DFT results

## CaH12O6Cl2 (P321)
LAK results
remark: doubtful: it includes the strain energy of another functional's geometry
heat of formation: -1.34 eV per atom
expt.: formation enthalpy = -2609 kJ/mol (298 K)

## AlBN2 (P-6m2), at 2 GPa
DFT-r2SCAN results
CBM effective mass: 0.72 m_e

## GaAl7N8 (P3m1), -0.75% biaxial strain in the (0001) plane
HSE06@PBE results
calculated smallest direct gap: 4.731 eV

## HfOS (P213)
MACE-MPA-0 (machine-learned potential) results
average volume per atom: 15.3 Å3/atom

## tetragonal NaFeNb2O6 (#123)
DFT-PBEsol results
average DOS within approximately ±0.2 eV of the Fermi level: 0.604 states/eV per atom
spin polarisation in the vicinity of the Fermi level: -72.58 %
maximum site-projected spin moment: 3.170 Bohr magnetons

## trigonal MgCdZn2O4 (#156), uniaxial strain ∥ [11-20]: +2.25%
SevenNet-0+D3(BJ) (machine-learned potential) results
average volume per atom: 13.2 Å3/atom

## LiSbTi2S6 (R3), +1.5% uniaxial strain along [0001]
PBE0 results
calculated smallest direct gap: 1.975 eV

## orthorhombic CaGdPt2B2 (#26)
PBE+U results
average volume per atom: 17.4 Å3/atom

## trigonal CoAlNi (#156)
DFT-PBEsol results
mean carrier speed at the Fermi energy: 2.128 10⁵ m/s
spin polarisation in the vicinity of the Fermi level: -35.23 %
maximum site-projected spin moment: 1.054 Bohr magnetons
isotropically averaged Drude plasma energy: 4.359 eV
ħω_p,ab: 4.483 eV
intraband plasma energy for polarisation parallel to the c axis: 4.099 eV

## monoclinic HfTiVN3 (#15)
LAK results
magnetic moment per atom: 0.29 μ_B/atom

## tetragonal YBaCuRuO5 (#99), biaxial ε_∥ = +1.6%, (001) plane
DFT-PBEsol results
out-of-plane strain ε_⊥ for the (001) orientation: -1.479 %

## rhombohedral Mg2Zn5S6Se (#160)
SevenNet-l3i5 (machine-learned potential) results
c44: 20.08 GPa